Within MACE-MPA-0 (machine-learned potential), orthorhombic RhCdIn [Imma] is found to have a transverse speed of sound in a polycrystal of 2.216 km/s and an elastic Debye temperature of 263.2 K.

PtNiGeSi [Pmm2] was studied in HSE06, where its transverse speed of sound in a polycrystal equals 2.480 km/s and its elastic Debye temperature equals 345.6 K.

Within PBEsol, CsLiZnS2 [C2/c] is found to have a transverse speed of sound in a polycrystal of 2.067 km/s and an elastic Debye temperature of 242.8 K.

orthorhombic Ti₃TaNb₂Mo₃Al₃ [Cmm2] was studied in PET-OMAD-S (machine-learned potential), where its transverse speed of sound in a polycrystal equals 3.030 km/s and its elastic Debye temperature equals 399.6 K.

triclinic ordered LiCaBr₀.₅Cl₂.₅ [P1] was studied in PBEsol, where its transverse speed of sound in a polycrystal equals 2.220 km/s and its elastic Debye temperature equals 258.2 K.

Within r2SCAN, Cs2Li3I5 [C2/m] is found to have a transverse speed of sound in a polycrystal of 1.278 km/s and an elastic Debye temperature of 124.5 K.

Within PET-MAD-S 1.6 (machine-learned potential), orthorhombic ordered Mg₀.₂₅Zn₀.₇₅Se₀.₂₅S₀.₅Te₀.₂₅ [Amm2] is found to have a transverse speed of sound in a polycrystal of 2.450 km/s and an elastic Debye temperature of 285.4 K.

monoclinic ordered Cd₀.₂₅Zn₀.₇₅Se₀.₂₅S₀.₅Te₀.₂₅ [Cm] was studied in Stillinger-Weber (force field), where its transverse speed of sound in a polycrystal equals 2.558 km/s and its elastic Debye temperature equals 295.9 K.

monoclinic ordered BeSiAs₁.₅P₀.₅ [C2] was studied in PET-OMat-S (machine-learned potential), where its transverse speed of sound in a polycrystal equals 3.989 km/s and its elastic Debye temperature equals 494.3 K.

monoclinic ordered ZnS₀.₂₅Se₀.₂₅Te₀.₅ [Cm] was studied in PBEsol, where its transverse speed of sound in a polycrystal equals 2.231 km/s and its elastic Debye temperature equals 256.4 K.

Within PBEsol, tetragonal LaMnGa [P4/nmm] (remark: not the ground state) is found to have a transverse speed of sound in a polycrystal of 1.720 km/s and an elastic Debye temperature of 208.4 K.

Within r2SCAN, triclinic MgCdZnTe₃ [P1] is found to have a transverse speed of sound in a polycrystal of 1.827 km/s and an elastic Debye temperature of 191.2 K.

tetragonal Fe₈Co₂GaSn [I4/mmm] was studied in PET-OMat-S (machine-learned potential), where its transverse speed of sound in a polycrystal equals 2.776 km/s and its elastic Debye temperature equals 397.8 K.

Within PBEsol, monoclinic Rb₂SrPb₂Se₄ [C2/m] is found to have a transverse speed of sound in a polycrystal of 1.303 km/s and an elastic Debye temperature of 134.2 K.

Within PBEsol, cubic Ni₃PdIn₈ [Pm3̄m] is found to have a transverse speed of sound in a polycrystal of 2.141 km/s and an elastic Debye temperature of 264.1 K.

orthorhombic Cs₄Au₂PBi [Amm2] was studied in PBEsol, where its transverse speed of sound in a polycrystal equals 0.874 km/s and its elastic Debye temperature equals 87.15 K.

Within MACE-MPA-0 (machine-learned potential), Al2Sn2SeS3 [Fmm2] is found to have a transverse speed of sound in a polycrystal of 2.153 km/s and an elastic Debye temperature of 245.2 K.

Within PBEsol, orthorhombic RuIr₂Zn₆Pd₃ [Cmmm] is found to have a transverse speed of sound in a polycrystal of 2.420 km/s and an elastic Debye temperature of 339.8 K.

monoclinic Sn₃PbS₂Se₂ [C2/m] was studied in PBEsol, where its transverse speed of sound in a polycrystal equals 2.234 km/s and its elastic Debye temperature equals 251.4 K.

orthorhombic In₃P₂As [Pmm2] was studied in PBEsol, where its transverse speed of sound in a polycrystal equals 2.445 km/s and its elastic Debye temperature equals 273.3 K.

Within PET-OMAD-S (machine-learned potential), tetragonal Sc₃OsRuAu [I4/mmm] is found to have a transverse speed of sound in a polycrystal of 2.368 km/s and an elastic Debye temperature of 308.0 K.

monoclinic Y₄Zr₃TaAs₄ [C2/m] was studied in PET-OMat-S (machine-learned potential), where its transverse speed of sound in a polycrystal equals 2.677 km/s and its elastic Debye temperature equals 317.5 K.

orthorhombic NbV₂Mn₃Al₆ [Imm2] was studied in MACE-MPA-0 (machine-learned potential), where its transverse speed of sound in a polycrystal equals 2.715 km/s and its elastic Debye temperature equals 385.2 K.

tetragonal Fe₂Ni₃Pd [P4/mmm] was studied in PBEsol, where its transverse speed of sound in a polycrystal equals 3.098 km/s and its elastic Debye temperature equals 457.8 K.